C11b TaNi₂, at the r2SCAN equilibrium geometry; r2SCAN + SOC + Boltzmann transport with a constant mean free path (remark: the same calculation in r2SCAN missed its lab check; the lattice has imaginary phonons at 295 K in one or more functionals); apparent carrier density from the size of the mean Hall coefficient at 295 K 6.69 ×10²² cm⁻³; Hall mobility at 295 K per nm of mean free path 0.690 cm²/(V s)
Nb5Pd4P4 (space group I4/m), r2SCAN structure; r2SCAN + Boltzmann transport with a constant mean free path (remark: this method missed its lab check); apparent carrier density from the size of the mean Hall coefficient at 295 K 2.02 ×10²² cm⁻³; Hall mobility at 295 K per nm of mean free path 1.33 cm²/(V s)